Simulation summary

B3LYP-D4/C-PCM with no outer waters predicts that the monocation [Bi(H₂PO₄)₂(H₂O)₄]⁺ in water solution (distorted pentagonal pyramidal, singlet, ligand bound by 2 phosphoryl O, protonated at phosphoryl O ×4; ligand, in any protonation state: phosphate) has a bond length r(O-H) at the H bearing the most positive charge of 0.974 angstrom, a zero-point energy of 463.9 kJ mol⁻¹ and a coordination number of the Bi center of 6. ωB97M-V/C-PCM//B3LYP-D4 gives Si-O bond breaking by HF (aqueous, SiO_xN_y cluster model Si(NHSiH₃)(OSiH₃)(OH)-OSiH₃) (3 further explicit waters, etchant at 1 mol/L, associative path) (remark: this method missed its lab check) a G_rel of the reactant complex (RC) at 25 °C, with the infinitely separated reactants set to zero of 22.0 kJ mol⁻¹. ωB97M-V/SMD//B3LYP-D4 with no outer waters and a literature proton hydration energy gives the aqueous-phase deprotonation step [Sc(C₆H₅O₇)(H₂O)₄] → [Sc(C₆H₅O₇)(OH)(H₂O)₃]⁻ + H⁺ (ligand, in any protonation state: citrate) (remark: this method missed its lab check; the method's mean absolute error on like measurements is 4.1 log units) a dissociation constant (pKa, 25 °C) of 7.1 and a standard Gibbs free energy of reaction at 25 °C of 40.6 kJ mol⁻¹. r2SCAN+rVV10 gives a shorted capacitor of wurtzite Al0.67Sc0.33N (0001) between Mo(110) electrodes (8 cation planes thick, ordered alloy with zigzag chains of the rarer cation, bcc Mo strained to fit the film, single domain, with In in place of all the outermost cations at its top interface, polarized toward the top interface) (remark: not checked against measurements) a bulk ⟨Δz⟩ (mean out-of-plane polar cation–anion offset) of 0.50 angstrom. transition-state theory on RPBE//r2SCAN+rVV10 predicts that the etch step (*Ge)GeF3 + H2O(g) → *GeH + GeF3(OH)(g) (H2O breaking the last Ge-Ge back bond) on slab of Ge(111) whose top-layer atoms are each capped with one H (1.25 nm² cell) (remark: r2SCAN+rVV10 missed its lab check on barriers) has a base-10 logarithm of the reaction rate in s⁻¹ per unoccupied site, starting from the gaseous reactant at 1 Torr and 25 °C of -33.6, a base-10 logarithm of the reaction rate in s⁻¹ per unoccupied site, starting from the gaseous reactant at 1 Torr and 250 °C of -18.2 and a base-10 logarithm of the reaction rate in s⁻¹ per unoccupied site, starting from the gaseous reactant at 1 Torr and 600 °C of -9.8. rev-vdW-DF2 predicts that the Al(CH₃)₂BrCl* → Al(CH₃)₂Cl* + Br* step on Al-terminated D0₂₃-ZrAl₃(110) (remark: this method puts whole depositions too far uphill) has a reaction energy relative to isolated adsorbed species, without coadsorbate interactions of -0.49 eV. r2SCAN+rVV10 predicts that the reaction La-O + H2 → La-H + H-O of one molecule with one La-O bond in LaAlO₃ with an amorphous structure (mean over 3 typical bonds) (remark: this method missed its lab check on reaction energies; a learned potential made the glass; the search is unsure in glasses with a metal; at some sites the attacked bond doesn't fully break; at some sites it includes a lasting rearrangement of the glass) has an overall reaction energy from the free gas molecule and guest-free glass to the product (negative if downhill) of 1.48 eV. RPBE on rescaled r2SCAN geometries predicts that the F-N complex (off-center substitutional F at the Al site, interstitial N) in cubic aluminium (Al) (space group Fm3̄m, cubic) (108-site supercell, 2.74 Å apart, sharing 1 host neighbour, F beside 3 Al, N beside 4 Al) (remark: not checked against measurements; may include binding to the vacancy beside F; the interaction reaches far, so further shells and periodic images may matter) has a binding energy of the complex (positive if association is favoured) of 0.276 eV. DFT (r2SCAN) gives a defect pair of a Si dopant on a Ga site and a Mn dopant on a Ga site in wurtzite gallium mononitride (space group P6₃mc, hexagonal) (charge 0, Cs symmetry, local vibrational mode: the 8th highest of 8, in a phonon gap) a fractional contribution of the defect's silicon atom to the kinetic energy of the mode of 0.39, a fraction of the mode's kinetic energy on one N atom 1.74 Å from the defect Si atom of 0.11, a mode kinetic energy fraction on N at 1.78 Å from the defect Si atom (higher value of 2 such neighbors) of 0.06, a fraction of the mode's kinetic energy on one N atom 1.79 Å from the defect Si atom of 0.06, a KE(N)/KE(mode) for N at 1.78 Å from defect Si (lower ratio of 2 such atoms) of 0.06 and a kinetic energy distribution (KED) fraction for one manganese atom in the vicinity of the defect of 0.05. DFT-PBEsol predicts that randomly placed Cl atoms on Si sites in Ni2Si (space group Pnma) (6.2 per 100 lattice sites, or 19% of the Si sites) (remark: many defects may have changed form on relaxing) has a typical Cl–Cl nearest-neighbor distance of 3.06 angstrom, a typical nearest-neighbor distance from Cl to Si of 3.20 angstrom, a typical nearest-neighbor distance from Cl to Ni of 2.23 angstrom, a typical Si–Si nearest-neighbor distance of 3.10 angstrom, a typical nearest-neighbor distance from Si to Ni of 2.26 angstrom and a typical Ni–Ni nearest-neighbor distance of 2.50 angstrom. HSE06 on r2SCAN geometries gives Zn-doped GaAlAs₂ (P-4m2, 1.4×10²¹ cm⁻³, 12.5% of Ga sites substituted) (ordered alloy, periodic array of neutral dopants, at the undoped r2SCAN lattice, no spin-orbit coupling) (remark: not checked against measurements) a conduction band edge shift ΔE_c on doping (lowest split level) of 0.053 eV, a spectral weight carried by the lowest level arising from the conduction-band-edge splitting of 50 %, a ΔE_C on doping, 2nd-lowest sublevel of the split edge of 0.288 eV and a Bloch spectral weight of the next-to-lowest level of the split CB edge of 46 %. TASK gives O-deficient site (V_O) with added N close to the a-La₂O₃/a-SiO₂ interface (1.8 Å into the amorphous La2O3 from interface 1) (remark: one site in one model; the passivant doesn't stay bonded at the defect; the defect moves or rebonds away from this site; includes a wider rearrangement of the stack; an unsure charge correction; its depth differs with its charge; the same calculation in HSE06 missed its lab check) an E_t − E_v (+5/+4), a-La₂O₃ of 1.52 eV.